Calculated properties

Compound & System & Functional & Remark & Result \\
\hline
a-Ta2O5 with a surface OH coverage of 4.7 per nm² & reaction [C6H6N]* + MoCl5 → Cl* + [C6H6N]MoCl4* at a full inhibitor layer of aniline (bound by aniline + OH* → C6H6N* + H2O; 3.9 per nm²), 1.27 nm² supercell & r²SCAN+rVV10 & not checked against measurements; in the adsorbed product the ligand only bridges to the surface; one patch of a glass that a learned potential made; the slab has a lower form & adsorbed-product state energy with respect to the isolated reactants -0.72 eV \\
reaction Al(acac)* → Al* + acac* on Al/Ni-terminated NiAl(110) & acac: acetylacetonate & RPBE//rev-vdW-DF2 & this method puts whole depositions too far uphill & reaction energy with each species adsorbed separately 1.85 eV \\
a-Al2O3 with a surface OH coverage of 7.2 per nm² & reaction O-[C2H5]* + MoO2Cl2 → O-MoO2Cl* + [C2H5]Cl at a full inhibitor layer of iodoethane (bound by EtI + H* → C2H5* + HI; 4.5 per nm²), 1.11 nm² supercell & ωB97M-V//r²SCAN+rVV10 & not checked against measurements; one patch of a glass that a learned potential made; the slab has a lower form & adsorbed-product state energy with respect to the isolated reactants -1.05 eV; reaction energy from the separated reactants to the separated products -1.13 eV \\
amorphous Si3N4 with 4.3 NH2 and 4.3 NH per nm² & reaction N-H* + Ru(tmm)(CO)3 → N-Ru(CO)3(tmm·H)* (Ru(tmm)(CO)3 = tricarbonyl(trimethylenemethane)ruthenium) at a full inhibitor layer of butanal (bound by butanal → C4H8O*; 0.9 per nm²), 1.16 nm² cell & optB88-vdW//r²SCAN+rVV10 & not checked against measurements; its edge-sharing tetrahedra may be unusually reactive; one patch of a glass that a learned potential made; the slab has a lower form & adsorbed-product state energy with respect to the isolated reactants -0.51 eV \\
the reaction Ru(acac)2* → Ru(CH3C(O)CC(CH3)O)(acac)* + H* on Al-terminated RuAl(100) & acac: acetylacetonate & RPBE//rev-vdW-DF2 & this method puts whole depositions too far uphill & reaction energy with each species adsorbed separately -0.15 eV \\
a-SiO2 with a surface OH coverage of 4.1 per nm² & reaction [CHO2]* + MoCl5 → Cl* + [CHO2]MoCl4 at a full inhibitor layer of HCOOH (bound by HCOOH + OH* → CHO2* + H2O; 4.1 per nm²), less one molecule per cell,, 1.45 nm² supercell & optB88-vdW//r²SCAN+rVV10 & not checked against measurements; one patch of a glass that a learned potential made; the slab has a lower form & adsorbed-product state energy with respect to the isolated reactants -0.59 eV \\
the reaction SiCl3CH2CHCH2* → SiCl2CH2CHCH2* + Cl* on Ni-terminated δ-Ni2Si(100) (axes b < a < c) & - & RPBE//rev-vdW-DF2 & not checked against measurements & reaction energy with each species adsorbed separately -0.92 eV \\
clean (110) surface of tungsten & reaction Ru(EtCp)(NC4H4) → Ru(EtCp)* + NC4H4* (Ru(EtCp)(NC4H4) = (ethylcyclopentadienyl)(pyrrolyl)ruthenium), 1.13 nm² supercell & r²SCAN+rVV10 & not checked against measurements & E(adsorbed products) − E(separated reactants), with the surface annealed -5.14 eV \\
the reaction COH* → OH* + C* on Si-terminated IrSi(011) (axes b < a < c) & - & r²SCAN+rVV10//rev-vdW-DF2 & not checked against measurements & reaction energy with each species adsorbed separately -0.56 eV \\
amorphous Si2N2O with 1.7 NH2, 3.4 OH and 3.4 NH per nm² & reaction O-H* + PH2(tBu) → O-PH(tBu)* + H2 (PH2(tBu) = (tert-butyl)phosphine), 1.18 nm² cell & rev-vdW-DF2//r²SCAN+rVV10 & not checked against measurements; its edge-sharing tetrahedra may be unusually reactive; one patch of a glass that a learned potential made; the gaseous product is hardly bound there; the slab has a lower form & adsorbed-product state energy with respect to the isolated reactants -0.03 eV \\
surface reaction CH3C(O)O* + O* ⟶ CH2C(O)O* + OH* on the Mo(321) slab & - & RPBE//rev-vdW-DF2 & not checked against measurements & reaction energy with each species adsorbed separately 0.97 eV \\
elementary step cyclo[CH(O)CHCHCHCHCH]* + O* -> cyclo[CCH(O)CHCHCHCH]* + OH* on the Ru(10-11) surface & - & RPBE//rev-vdW-DF2 & not checked against measurements & reaction energy with each species adsorbed separately 0.69 eV \\
disordered RuO2 layer on Ru(0001), with 3.8 OH per nm² (a model of ruthenium's native oxide) & reaction OH* + H2 → H* + H2O, 1.57 nm² cell & r²SCAN+rVV10 & not checked against measurements; one patch of a glass that a learned potential made & adsorbed-product state energy with respect to the isolated reactants -0.89 eV; reaction energy from the separated reactants to the separated products 0.39 eV; reaction energy for desorption of the gaseous product 1.27 eV \\
GeO2 glass & reaction Ge-O + H2O → Ge-OH + H-O of one molecule with one Ge-O bond, at one 1.77 Å bond selected for low transition-state and product energies, attacked Ge coordinated by 4 O, leaving O by 2 Ge, Ge–O–Ge angle 114° & r²SCAN on r²SCAN+rVV10 geometries & the same calculation in r2SCAN+rVV10 missed its lab check on reaction energies; a learned potential made the glass & energy of reaction from the separated gas molecule and glass, negative when energetically favored -0.68 eV \\
hydroxylated m-ZrO2(-111) surface (4.5 bridging OH/nm²) & reaction O-H* + MoO2Cl2 → O-MoO2Cl* + HCl, 1.33 nm² supercell & optB88-vdW//r²SCAN+rVV10 & not checked against measurements & adsorbed-product state energy with respect to the isolated reactants -2.41 eV; reaction energy from the separated reactants to the separated products -1.77 eV; reaction energy for desorption of the gaseous product 0.64 eV \\
reaction TiBr* → Ti* + Br* on Si-terminated C54-TiSi2(111) precovered with 8.8 Si per nm² & surface cell area 1.36 nm² & rev-vdW-DF2 & this method puts whole depositions too far uphill & reaction energy with each species adsorbed separately 0.82 eV \\
SiF3I* dissociation to SiF3* + I* over the hexagonal MoSi2(10-11) surface with Si termination & - & optB88-vdW//rev-vdW-DF2 & not checked against measurements; the surface itself rearranges & reaction energy with each species adsorbed separately -1.12 eV \\
Pt(CH2CHCH2)2(ads) → Pt(CH2CHCH2)(CH2CHCH)(ads) + H(ads) on Si-terminated PtSi(011) (axes b < a < c) & - & RPBE//rev-vdW-DF2 & this method puts whole depositions too far uphill & reaction energy with each species adsorbed separately -0.20 eV \\
WI* dissociation to W* and I* on the Si-terminated (112) surface of tetragonal WSi2 & - & r²SCAN+rVV10//rev-vdW-DF2 & this method puts whole depositions too far uphill & reaction energy with each species adsorbed separately 1.07 eV \\
the reaction CH* → C* + H* on Pt(111) & - & r²SCAN+rVV10//rev-vdW-DF2 & not checked against measurements & reaction energy with each species adsorbed separately 0.29 eV \\
H/O/TiN(111) with a full O layer on the next-layer N sites and an H:O ratio of 1:3, H sitting on O & reaction O-H* + MoO2Br2 → O-MoO2Br* + HBr, 0.93 nm² supercell & rev-vdW-DF2//r²SCAN+rVV10 & not checked against measurements; a structure isn't fully relaxed & adsorbed-product state energy with respect to the isolated reactants -0.23 eV; reaction energy from the separated reactants to the separated products -0.18 eV; reaction energy for desorption of the gaseous product 0.04 eV \\
splitting of chemisorbed or physisorbed AlH(CH3) into AlH* + CH3* on aluminum-terminated θ-CuAl2(001) & - & r²SCAN+rVV10//rev-vdW-DF2 & this method puts whole depositions too far uphill & reaction energy with each species adsorbed separately 0.21 eV \\
NiI_ads → Ni_ads + I_ads on NiSi2(111), Si-terminated & - & optB88-vdW//rev-vdW-DF2 & this method puts whole depositions too far uphill & reaction energy with each species adsorbed separately 0.04 eV \\
bond cleavage in Ta(NH3)Cl2* yielding Ta(NH2)Cl2* + H* on ε-TaN(10-11) terminated by N atoms & - & optB88-vdW//rev-vdW-DF2 & this method puts whole depositions too far uphill & reaction energy with each species adsorbed separately -1.41 eV \\
otherwise H-covered Si(001)-2×1, with one Sb atom just under the site & reaction Cl* + H* → HCl(g) (recombinative desorption) at neighbouring atoms of two dimers in one row (Si-Cl and Si-H), 2.36 nm² cell & r²SCAN+rVV10 & not checked against measurements & reaction energy to the adsorbed products, before desorption 1.97 eV \\
dissociation of adsorbed SiHCl2 into adsorbed SiCl2 and adsorbed H on the Ru/Si-terminated (110) surface of CsCl-type RuSi & - & r²SCAN+rVV10//rev-vdW-DF2 & not checked against measurements & reaction energy with each species adsorbed separately 0.21 eV \\
elementary step CH3C(CH2)(CH3)N* → CH3C(CH2)CH3* + N* over Mo/N-terminated β-Mo2N(001) & - & RPBE//rev-vdW-DF2 & not checked against measurements & reaction energy with each species adsorbed separately -0.25 eV \\
decomposition of surface-bound CH3C(CH3)(O)NC(CH3)N to surface-bound CH3C(CH3)NC(CH3)N and oxygen adatom on Cu(111) & - & r²SCAN+rVV10//rev-vdW-DF2 & not checked against measurements & reaction energy with each species adsorbed separately 0.31 eV \\
amorphous InGaZnO4 & reaction Zn-O + HF → Zn-F + H-O of one molecule with one Zn-O bond, at one 2.05 Å bond picked for a low transition state, with the attacked Zn bonded to 4 O, and the leaving O to 2 Ga and 2 Zn at angles of 99°, 113° and 126° to the bond & r²SCAN+rVV10 & this method missed its lab check on reaction energies; a learned potential made the glass; other bonds change too; the search is unsure in glasses with a metal; the molecule falls apart with no barrier & energy of reaction from the separated gas molecule and glass, negative when energetically favored -0.59 eV \\
a-HfO2 with a surface OH coverage of 6.7 per nm² & reaction O-H* + SiMe3(NMe2) → O-SiMe3* + HNMe2 (SiMe3(NMe2) = (dimethylamino)trimethylsilane), 1.19 nm² supercell & optB88-vdW//r²SCAN+rVV10 & not checked against measurements; one patch of a glass that a learned potential made & adsorbed-product state energy with respect to the isolated reactants -1.21 eV \\
rutile SnO2(110), hydroxylated with 4.7 terminal OH/nm² and 4.7 bridging OH/nm² & reaction O-H* + O-InMe2* → (O)2InMe* + CH4 (later ligand exchange; following O-H* + InMe3 → O-InMe2* + CH4; the grafted In is bonded to one O and one OH of the surface), 1.29 nm² surface cell & RPBE//r²SCAN+rVV10 & not checked against measurements; sensitive to the slab's thickness & reaction energy ΔE_r to the isolated products -0.69 eV; reaction energy to the adsorbed products, before desorption -0.60 eV; energy cost of desorbing the gaseous product from the surface -0.09 eV \\
Hf(NH)I* → HfNI* + H* on Hf/N-terminated HfN(100) & - & r²SCAN+rVV10//rev-vdW-DF2 & this method puts whole depositions too far uphill; the program warned about an electronic state & reaction energy with each species adsorbed separately 0.26 eV \\